First-principles data

DFT-r2SCAN gives In-doped 4H-SiC (P6₃mc, 3.0×10²¹ cm⁻³, 6.25% of Si sites substituted) (periodic array of neutral dopants, site beside 4 C (hexagonal), at the undoped r2SCAN lattice, site symmetry 3m, no spin-orbit coupling) (remark: not checked against measurements; another form is close in energy, and other methods may prefer it; its carriers are neither clearly free nor bound) a shift on doping of the fourth-lowest level into which the conduction band edge splits (minority spin) of 0.588 eV and a spectral weight of the fourth-lowest level into which the conduction band edge splits (minority spin) of 9 %.

DFT-r2SCAN gives Te-doped 4H-SiC (P6₃mc, 3.0×10²¹ cm⁻³, 6.25% of Si sites substituted) (periodic array of neutral dopants, site beside 4 C (quasi-cubic), at the undoped r2SCAN lattice, site symmetry m, no spin-orbit coupling) (remark: not checked against measurements; its carriers are neither clearly free nor bound; the conduction band edge is ill-defined) a shift on doping of the fourth-lowest level into which the conduction band edge splits of 0.051 eV and a spectral weight of the fourth-lowest level into which the conduction band edge splits of 19 %.

DFT-r2SCAN predicts that Te-doped 4H-SiC (P6₃mc, 3.0×10²¹ cm⁻³, 6.25% of C sites substituted) (periodic array of neutral dopants, site beside 4 Si (hexagonal), at the undoped r2SCAN lattice, site symmetry 3m, no spin-orbit coupling) (remark: not checked against measurements; another form is close in energy, and other methods may prefer it; the conduction band edge is ill-defined) has a shift on doping of the fourth-lowest level into which the conduction band edge splits of 0.267 eV and a spectral weight of the fourth-lowest level into which the conduction band edge splits of 26 %.

TASK on r²SCAN geometries predicts that Ga-doped 4H-SiC (P6₃mc, 3.0×10²¹ cm⁻³, 6.25% of C sites substituted) (periodic array of neutral dopants, site beside 4 Si (hexagonal), at the undoped r2SCAN lattice, site symmetry 3m, no spin-orbit coupling) (remark: not checked against measurements; another form is close in energy, and other methods may prefer it; the conduction band edge is ill-defined) has a shift on doping of the fourth-lowest level into which the conduction band edge splits (minority spin) of 0.295 eV and a spectral weight of the fourth-lowest level into which the conduction band edge splits (minority spin) of 55 %.